Al₂ZnNiIr₂Ti₃ [Amm2] / GGA-PBEsol (remark: doubtful) / ρ(300 K) 135 μΩ·cm
ZrHfN₂ (zirconium hafnium nitride) [R3̄m] / r2SCAN meta-GGA / ρ(300 K) 19 μΩ·cm
Ba-Cu-Ga-Sn compound BaCuGaSn₂ [I4mm] / GGA-PBEsol / ρ(300 K) 16 μΩ·cm
GeSb [Fm-3m], on the lattice of AuSb / GGA-PBEsol / ρ(300 K) 7 μΩ·cm
Ca-Ru-Ga compound Ca₂RuGa₃ [R3̄m] / GGA-PBEsol / ρ(300 K) 48 μΩ·cm
ZrMoN [P4/nmm], +0.5% uniaxial strain along [110] / GGA-PBEsol / ρ(300 K) 18 μΩ·cm
TiPt₅P (titanium platinum phosphide) [P4/mmm], on the lattice of ScPt5P / r2SCAN meta-GGA / ρ(300 K) 75 μΩ·cm
Sr-Cd-Sn compound Sr₂CdSn₃ [Cm] / r2SCAN meta-GGA / ρ(300 K) 107 μΩ·cm
Y-Ni-Ga compound YNiGa₂ [R3̄m] / r2SCAN meta-GGA / ρ(300 K) 25 μΩ·cm
Rh-Al compound Rh₃Al [P6₃/mmc] / GGA-PBEsol / ρ(300 K) 33 μΩ·cm
TaMoCuPt [Pmmm] / r2SCAN meta-GGA / ρ(300 K) 23 μΩ·cm
TiTa2N [P4/nmm], on the lattice of TiV2N / r2SCAN meta-GGA / ρ(300 K) 15 μΩ·cm
ScTi2Si2 [P4/mbm] / r2SCAN meta-GGA / ρ(300 K) 60 μΩ·cm
Ru-Li-Zn compound RuLiZn₂ [Fm3̄m] / r2SCAN meta-GGA / ρ(300 K) 11 μΩ·cm
Ti-Nb-Mo compound Ti₂NbMo₅ [C2/m] / GGA-PBEsol / ρ(300 K) 12 μΩ·cm
Ba-Pd-Ga compound BaPdGa [P6̄m2] / GGA-PBEsol / ρ(300 K) 36 μΩ·cm
Pd-Al compound PdAl [P2₁3] / GGA-PBEsol / ρ(300 K) 14 μΩ·cm
Ru-Rh-Ni-Al compound Ru₂RhNiAl₄ [Pmm2], -3% uniaxial strain along [100] / r2SCAN meta-GGA / ρ(300 K) 5 μΩ·cm
CaInGe (calcium indium germanide) [C2/m], on the lattice of SrInGe / GGA-PBEsol / ρ(300 K) 55 μΩ·cm
Lu-Cu compound LuCu₂ [Fd3̄m] / GGA-PBEsol (remark: doubtful: differences from other cells or methods may come from unequal k-meshes, smearings or other settings) / ρ(300 K) 42 μΩ·cm
ScTe (scandium telluride) [P4/nmm] / GGA-PBEsol / ρ(300 K) 37 μΩ·cm
Sc₄CdC₂S [P6̄m2] / GGA-PBEsol / ρ(300 K) 93 μΩ·cm
Zr2Nb2CN [P2/m] / GGA-PBEsol / ρ(300 K) 23 μΩ·cm
Sr₂ZrAlO₆ (strontium zirconium aluminum oxide) [Fm3̄m] / GGA-PBEsol / ρ(300 K) 34 μΩ·cm
Hf₃C₂ (hafnium carbide) [R3̄m] / GGA-PBEsol / ρ(300 K) 19 μΩ·cm
In₂NAs [P3m1], +3% biaxial strain in the (10-10) plane / r2SCAN meta-GGA (remark: doubtful) / ρ(300 K) 58 μΩ·cm
ZrTi₂C (zirconium titanium carbide) [Cmmm] / GGA-PBEsol / ρ(300 K) 29 μΩ·cm
CaNi4GeP2 [P4/mmm] / GGA-PBEsol / ρ(300 K) 19 μΩ·cm
Mg-Zn-Sn compound Mg₄ZnSn [P4/mmm] / r2SCAN meta-GGA / ρ(300 K) 11 μΩ·cm
Ni5SnSb [P4/mmm], on the lattice of Pt5SnSb / GGA-PBEsol / ρ(300 K) 37 μΩ·cm
MgRh2CuB [P4/mmm] / r2SCAN meta-GGA / ρ(300 K) 25 μΩ·cm
HfAgZn2 [F-43m] / r2SCAN meta-GGA / ρ(300 K) 21 μΩ·cm